| Compound | Symmetry | System | Theory | Remark | Result |
|---|---|---|---|---|---|
| non-crystalline In–Ga–Zn oxide with [In]:[Ga]:[Zn] = 4:1:1 | - | O atom (neighbours In at 2.10 Å (which has 5 O), In at 2.12 Å (5 O), In at 2.12 Å (5 O), In at 2.52 Å (6 O); 2.74 Å from the defect) at an O vacancy (charge +2; the missing O was bonded to 3 In and 1 Zn; nearest metals In at 2.3 Å, In at 2.4 Å, In at 2.4 Å, Zn at 2.7 Å and Ga at 3.6 Å) | r²SCAN ΔSCF | not checked against measurements; a learned potential made the glass; includes a lasting rearrangement of the glass; without the cell's charged background, about 0.2 eV higher per unit of positive charge | core-electron binding energy shift ΔCEBE of O 1s from the O mean in the defect-free film 0.19 eV |
| dissociation of star-shaped C4* into CCC* and C* on Si-terminated NiSi2(111) | - | star-C4: three bare carbon atoms around a fourth | rev-vdW-DF2 | the surface itself rearranges; the barrier may be far too high, as the path may not begin at the reactant's lowest pose | d(C–C) at the saddle point for the bond being cleaved 1.88 angstrom; modulus of the imaginary harmonic frequency of the transition structure on a rigid slab 451 cm⁻¹; Bader charge on the adsorbate in the transition state (net) -3.82 e; ZPE correction to the forward barrier -0.12 eV |
| Si(100) (2×1) reconstructed surface with every dimer atom capped by one H | - | reaction Si-H* + MoO2Cl2 → Si-MoO2Cl* + HCl (with one of its O inserted into a bond of the surface), A = 1.18 nm² per cell | optB88-vdW//r²SCAN+rVV10 | not checked against measurements; a structure isn't fully relaxed; other bonds change too | ΔE, separated reactants → separated products 0.81 eV; energy of desorption of the volatile product 0.49 eV |
| H-saturated Si0.5Ge0.5(100)-(2×1) with one H per dimerized surface atom | - | band of the antisymmetric C-H stretch of CH3 bonded to Si (6 modes per cell) at the reacting site after the step Si-H* + SiMe3(NMe2) → Si-SiMe3* + HNMe2, in-plane cell area of 1.2 nm² | r²SCAN+rVV10 | not checked against measurements; this method's intensities are noisy on Si and Ge, and weak ones by twofold or more; one random arrangement of the alloy; the product may have lower forms | absolute IR intensity A per cell (E-field perpendicular to the surface) 16 km/mol |
| m-Hf0.5Zr0.5O2 (010) slab in vacuum (P21/c, 6 cation layers) | - | alternating Hf/Zr layers, NH substituted for O at 1 site(s) per 27 Å² cell on each side | r²SCAN+rVV10 | not checked against measurements | in-plane cation–anion polar displacement magnitude δ_∥ at the film center 0.046 angstrom; mid-film cation–anion polar displacement (out-of-plane magnitude) 0.006 angstrom |
| reaction ReO3Cl(g) + e⁻ → ReO3⁺(g) + Cl⁻(g) + e⁻ | - | - | r²SCAN-D4//ωB97X-D3(BJ) | not checked against measurements | thermodynamic threshold (T = 0 K) 11.28 eV |
| ordinary bond between two Si atoms near the boundary between SiO2 and Si0.5Ge0.5(001) epitaxially strained to Si | - | 1.6 Å into the Si0.5Ge0.5 from interface 1, at a site bonded to 1 Ge + 1 O + 2 Si | HISS | one site in one model; shallow levels aren't counted | sole stable charge state within the Si0.5Ge0.5 band gap 0.00 e |
| Al-incorporated HfO2/SiO2 on Si(001) | - | O atom (bonded to 1 Al at 1.81 Å and 2 Hf at 1.99 to 2.16 Å; 0.8 Å into the amorphous HfO2 from the SiO2/HfO2 interface nearest the channel's lower face) in a stack | HSE06 ΔSCF | atoms' shifts narrowly missed their lab check; one small model of the interface; includes this model's interface dipole | O 1s core-level shift (CLS) from the average BE inside the amorphous SiO2 covering the channel's upper face -0.75 eV |
| wurtzite AlN with Sc on 37.5% of the cation sites | - | stress-free, one quasi-random Al30Sc18N48 cell | r²SCAN+rVV10 | - | longitudinal sound velocity v_33^D 8.56 km/s |
| wurtzite zinc oxide | - | zinc–oxygen divacancy, charge +1, spin 1/2, about C1 symmetry, nucleus: Zn with 4 O at 1.93 to 2.00 Å, 2.0 Å from the atom with the most spin, the lower in isotropic coupling's size of 2 such | r²SCAN on HSE06 geometries | the isotropic part lacks core polarization | a_iso(⁶⁷Zn) -17.5 MHz; axial hyperfine parameter b(⁶⁷Zn) (where A∥ = a + 2b) -1.78 MHz |
| antipolar orthorhombic (Pbca) Hf0.5Zr0.5O2 doped with 6.25 cat.% Cd, charge-compensated by oxygen vacancies on 3.12% of the O sites | - | unstressed, disorder represented by a single Hf15Zr15Cd2O62 quasirandom cell | DFT-PBEsol | not checked against measurements | shortest edge length of the pseudo-cubic unit cell 5.001 angstrom; intermediate pseudocubic lattice constant 5.094 angstrom; maximum pseudocubic lattice parameter 5.244 angstrom |
| ZrAu3 | Pmmn | with the a axis shorter than b | DFT (r2SCAN) | not checked against measurements | PDOS_Zr-s(E_F)/ΣPDOS(E_F) 3 %; percentage Zr p character of the projected density of states at the Fermi level 2 %; Zr-d fraction of the projected DOS at the Fermi energy 59 %; PDOS_Au-s(E_F)/ΣPDOS(E_F) 6 %; percentage Au p character of the projected density of states at the Fermi level 15 %; Au-d fraction of the projected DOS at the Fermi energy 15 % |
| bare Ru(0001) | - | reaction [C5H14NSi]* + Ta(NMe2)5 → NMe2* + [C5H14NSi]Ta(NMe2)4* (Ta(NMe2)5 = pentakis(dimethylamido)tantalum) at a full inhibitor layer of (dimethylamino)trimethylsilane (bound by SiMe3(NMe2) → SiC5H14N* + ½ H2; 1.9 per nm²), less one molecule per cell,, 1.57 nm² cell | r²SCAN+rVV10 | not checked against measurements; from a constrained structure, not a true saddle | energy of the transition state with respect to the separated reactants 1.98 eV; reaction barrier from the adsorbed state 3.44 eV |
| c-indium oxide | - | substitutional N on the O site, defect charge +3, 2S = 2, N in a relaxed off-centre position, n_def = 1×10²⁰ cm⁻³, phonon-carrier scattering not included | r²SCAN + T-matrix and Boltzmann transport | this method missed its lab check on dopants that give free carriers; the defect's scattering is probably a little low; leaves out scattering by the defect's spin or reorientation; rough, as an atom is too loosely held to be harmonic | relative lowering of the 300 K lattice thermal conductivity 37 %; extra thermal resistivity at T = 300 K 44 m K/kW |
| NO adsorbed on amorphous Si3N4 with 4.3 NH2 and 4.3 NH per nm² | - | coverage 0.86 per nm², intact | rev-vdW-DF2//r²SCAN+rVV10 | not checked against measurements; one small patch, and a learned potential made the glass; the surface is metastable, as it has a lower form | adsorption energy, defined as E(adsorbate/surface) − E(surface) − E(free adsorbate) -0.34 eV |
| aqueous cleavage of the Si-O bond of Si(OH)2F-OSi(OH)3 (a cluster model of SiO2) by water (helped by acetic acid) | - | with 3 extra explicit water molecules and 1 M etchant, via an associative route other than the lowest route identified | ωB97M-V/C-PCM//B3LYP-D4 | this method missed its lab check | free energy of activation ΔG_act (25 °C, max. rise from reactants or any prior minimum) 71.9 kJ/mol |
| theta-copper dialuminide | - | r2SCAN-relaxed structure | hybrid DFT (HSE06) | - | ρ₀λ product along a (constant mean free path approximation) 8.29 ×10⁻¹⁶ Ω m²; product of bulk resistivity and electron mean free path for current along c, with constant mean free path 6.77 ×10⁻¹⁶ Ω m²; ρλ product (constant mean free path, from the direction-averaged conductivity) 7.71 ×10⁻¹⁶ Ω m² |
| InGaZnO4 in a low-density amorphous state at 5.53 g/cm³ | - | Ga atom (bonded to 4 O at 1.79 to 1.89 Å), quenched sample no. 6, free of defects | LAK on r²SCAN geometries | such values missed their lab check; a learned potential made the glass | ⁷¹Ga quadrupolar coupling constant C_Q -20.3 MHz |
| amorphous Al2O3 surface bearing 7.2 OH groups per nm² | - | MoOCl4 adsorbed on a full inhibitor layer of (dimethylamino)trimethylsilane (bound by SiMe3(NMe2) + H* → SiC3H9* + C2H7N; 2.7 per nm²), less one molecule per cell,, in-plane cell area 1.11 nm², pressure of the gas 10 Pa | transition-state theory on rev-vdW-DF2//r²SCAN+rVV10 | not checked against measurements; one patch of a glass that a learned potential made; the slab has a lower form; with estimated vibrations | log10 of the equilibrium fractional coverage of the molecular (non-dissociated) precursor state at 400 °C, ignoring its reactions -8.0 |
| self-trapped holes (a peroxide at charge +2) in amorphous In-Ga-Zn oxide (In:Ga:Zn = 2:1:2) | - | on atoms within a few Å of an O site at the top of the valence band, originally bonded to In at 2.06 Å, In at 2.08 Å, Zn at 2.09 Å, Zn at 2.20 Å, Fermi level at the conduction band minimum, against the perfect film | DFT (r2SCAN) | a learned potential made the glass; not checked against measurements, and a related check on crystals missed; one site in one model; the holes would rather be in the valence band | defect formation energy, q = +2 2.84 eV |
| oxygen vacancy (V_O) close to the interface between amorphous Al2O3 and amorphous InGaZn4O7 | - | 6.7 Å from interface 2 in a-InGaZn4O7, coordinated by 1 Ga, 1 In and 1 Zn | hybrid DFT (HSE06) | one site in one model; the glass itself may hold the carrier; not converged with the cell's size; a lower structure may be missing; this method missed its lab check | +2/0 trap level above the valence band edge of amorphous InGaZn4O7 1.83 eV; E_CBM(a-InGaZn4O7) − ε(+2/0) 0.65 eV; +2/0 trap level above the valence band edge of amorphous Al2O3 2.12 eV; E_CBM(a-Al2O3) − ε(+2/0) 3.32 eV |
| single manganese adatom on suspended monolayer PtSe2 (1T polytype) without defects | - | - | rev-vdW-DF2 on r²SCAN+rVV10 geometries | not checked against measurements; may not be converged; assumes that the spin changes freely | penetration barrier through the sheet from the most stable site 1.26 eV |
| amorphous Ga-Zn oxide (Ga:Zn = 5:1) | - | O atom (bonded to 3 Ga and 1 Zn; 3.26 Å from the defect) at interstitial H (charge -1; as H on metal; nearest metals Ga at 1.6 Å, Ga at 2.4 Å, Ga at 2.9 Å, Ga at 3.0 Å and Zn at 3.1 Å) | DFT (r2SCAN) | not checked against measurements; a learned potential made the glass; usually not the lowest form at this charge; without the cell's charged background, about 0.2 eV higher per unit of positive charge; with the core hole its sign may differ | initial-state oxygen 1s core-electron binding energy minus its mean value in the film without defects 0.12 eV; initial-state O 1s core-level binding energy shift relative to the same atom in the defect-free structure -0.09 eV |
| zinc-blende aluminum antimonide | - | substitutional As on the Al site, neutral defects, 1 × 10²⁰ cm⁻³, 300 K, RTA | r²SCAN + T-matrix and Boltzmann transport | this method missed its lab check | phonon frequency at 50% thermal conductivity accumulation 1.9 THz; phonon mean free path at 50% cumulative thermal conductivity 140 nm |